Computed values

Compound; System; Method; Remark; Result
the reaction MoO(NH2)(OH)* + H* → MoO(NH2)* + H2O* on Mo/N-terminated β-Mo2N(001); -; rev-vdW-DF2; this method puts whole depositions too far uphill; ΔE_rxn (species adsorbed separately) 0.72 eV
CH3C(CH)CH2* → CH3CCH* + CH2* on Cu(111); -; rev-vdW-DF2; not checked against measurements; ΔE_rxn (species adsorbed separately) 1.06 eV
amorphous HfO2 surface with an OH density of 6.7 nm⁻²; reaction O-H* + Ru(EtCp)(NC4H4) → O-Ru(EtCp)* + pyrrole (Ru(EtCp)(NC4H4) = (ethylcyclopentadienyl)(pyrrolyl)ruthenium), surface cell area 1.19 nm²; HSE06-D3(BJ)//r2SCAN+rVV10; "not checked against measurements; one patch of a glass that a learned potential made"; "reaction energy to the adsorbed products, relative to the separated reactants -0.23 eV; overall reaction energy, separated reactants to separated products 0.35 eV; ΔE_rxn (separated reactants → separated products, surface annealed) 0.20 eV; by-product desorption energy 0.58 eV"
α-cristobalite SiO2(101) with single silanols (one OH per surface Si) at 4.9 per nm²; "reaction O-SiH2(NHtBu)* → O-SiH2(NH2)* + Me2C=CH2 (alkene elimination; following O-H* + SiH2(NHtBu)2 → O-SiH2(NHtBu)* + tBuNH2; the grafted Si is bonded to one O of the surface), 1.63 nm² supercell"; rev-vdW-DF2//r2SCAN+rVV10; not checked against measurements; "reaction energy to the separated products 0.84 eV; reaction energy with products still adsorbed 0.60 eV; product desorption energy 0.24 eV"
cyclo[C(C(C)(CH3))CHCHC(CH2)CHCH](ads) → cyclo[C(C(C)(CH3))CHCC(CH2)CHCH](ads) + H(ads) on Ru(0001); -; r2SCAN+rVV10//rev-vdW-DF2; not checked against measurements; ΔE_rxn (species adsorbed separately) 0.27 eV
amorphous sp²-bonded BN; reaction B-N + HF → B-F + H-N of one molecule with one B-N bond, mean over 3 typical bonds; r2SCAN on r2SCAN+rVV10 geometries; "the same calculation in r2SCAN+rVV10 missed its lab check on reaction energies; the glass is a bond-switching model; many such bonds gave no path; at some sites the attacked bond doesn't fully break"; energy change on reaction, starting from the free gas and the gas-free glass (negative when favoured) -0.59 eV
the reaction CH2CN* → CH2* + CN* on Ni-terminated δ-Ni2Si(100) (axes b < a < c); -; optB88-vdW//rev-vdW-DF2; not checked against measurements; ΔE_rxn (species adsorbed separately) 0.40 eV
clean (100)-oriented TiN surface; "reaction WF6 → WF5* + F* at a full inhibitor layer of aniline (bound by aniline → C6H6N* + ½ H2; 4.5 per nm²), less one molecule per cell,, surface cell area 1.78 nm²"; rev-vdW-DF2//r2SCAN+rVV10; not checked against measurements; reaction energy to the adsorbed products, relative to the separated reactants -2.89 eV
Al(C2H5)I* → AlI* + C2H5* on Al/Sc-terminated Al3Sc(111); -; optB88-vdW//rev-vdW-DF2; this method puts whole depositions too far uphill; ΔE_rxn (species adsorbed separately) 0.39 eV
the reaction CH3CH2CH2CH2* → CH3CH2CH2CH* + H* on Al/Ir-terminated IrAl(110); -; rev-vdW-DF2; not checked against measurements; ΔE_rxn (species adsorbed separately) -0.03 eV
SiF2(CH3)2* → SiF(CH3)2* + F* on W(110); -; r2SCAN+rVV10//rev-vdW-DF2; not checked against measurements; ΔE_rxn (species adsorbed separately) -0.65 eV
the reaction NH3* + Br* → NH2* + HBr* on Mo(110); -; rev-vdW-DF2; not checked against measurements; ΔE_rxn (species adsorbed separately) 1.73 eV
the reaction B2* → 2 B* on Si-terminated tetragonal MoSi2(112); -; RPBE//rev-vdW-DF2; "not checked against measurements; the surface itself rearranges; an adsorbed atom has sunk below the surface"; ΔE_rxn (species adsorbed separately) 0.00 eV
otherwise H-covered Si(001)-2×1 with rebonded SB steps; reaction Cl* + H* → HCl(g) (recombinative desorption) at two neighbouring rebonded atoms at a step's foot (Ge-Cl and Ge-H), 4.73 nm² cell; r2SCAN+rVV10; not checked against measurements; reaction energy to the separated products 2.38 eV
amorphous Si3N4 with 4.3 NH2 and 4.3 NH per nm²; "reaction Ru(dmbd)(CO)3 → Ru(dmbd)(CO)2* + CO (Ru(dmbd)(CO)3 = tricarbonyl(2,3-dimethylbutadiene)ruthenium) at a full inhibitor layer of acetic acid (bound by AcOH + NH2* → C2H3O2* + NH3; 4.3 per nm²), less one molecule per cell,, 1.16 nm² cell"; r2SCAN+rVV10; "not checked against measurements; its edge-sharing tetrahedra may be unusually reactive; one patch of a glass that a learned potential made; the separated products may be too high; the slab has a lower form"; overall reaction energy, separated reactants to separated products 0.65 eV
SiBrN(CH3)2(a) → SiN(CH3)2(a) + Br(a) on the Si-terminated (112) face of the tetragonal polymorph of WSi2; -; optB88-vdW//rev-vdW-DF2; not checked against measurements; ΔE_rxn (species adsorbed separately) -0.15 eV